| crystal | space group | case | theory | remark | γ_surf [J/m2] |
|---|---|---|---|---|---|
| Ir2AuZn3 | P4/mmm | (110) surface, 4.4 Å film | hybrid DFT (HSE06) | doubtful: it includes the strain energy of another functional's geometry | 1.60 |
| intermetallic WRu2Zn | Fm-3m | (1 1 0) surface plane, 4.3 Å film | r2SCAN+SOC | - | 2.54 |
| ordered Mg0.5Hg0.25Zn0.25Se | I-42m | (1 0 0) surface plane, 5.9 Å film | N12 | doubtful: it includes the strain energy of another functional's geometry | 0.75 |
| intermetallic Ni2CuIn | I4/mmm | (1 0 0) surface plane, 7.7 Å film | DFT (r2SCAN) | - | 1.66 |